Computed values

r²SCAN+U gives Sr2TbMoO6 (space group C2/m) a free energy of adsorption ΔG_ads of OH of -0.35 eV, an overpotential for the oxygen evolution reaction (OER) of 1.80 V, a free energy change from *OH to *O of 0.46 eV and an absolute difference between 1.6 eV and the free energy change of the OH-to-O step of 1.14 eV.
r²SCAN+U gives Fe₅VP₆O₂₄ (space group R3) a free energy of adsorption ΔG_ads of OH of 1.34 eV, an overpotential for the oxygen evolution reaction (OER) of 1.25 V, a free energy change from *OH to *O of 2.48 eV and an absolute difference between 1.6 eV and the free energy change of the OH-to-O step of 0.88 eV.
r2SCAN meta-GGA gives Ba3Ag2O5 (space group Cmcm) a free energy of adsorption ΔG_ads of OH of 1.63 eV, an overpotential for the oxygen evolution reaction (OER) of 0.47 V, a free energy change from *OH to *O of 1.36 eV and an absolute difference between 1.6 eV and the free energy change of the OH-to-O step of 0.24 eV.
r²SCAN+U gives α-iron sesquioxide a free energy of adsorption ΔG_ads of OH of 1.59 eV, an overpotential for the oxygen evolution reaction (OER) of 1.10 V and a free energy change from *OH to *O of 2.33 eV.
r²SCAN+U gives columbite-type nickel(II) metavanadate a free energy of adsorption ΔG_ads of OH of 2.25 eV, an overpotential for the oxygen evolution reaction (OER) of 1.02 V and a free energy change from *OH to *O of 2.11 eV.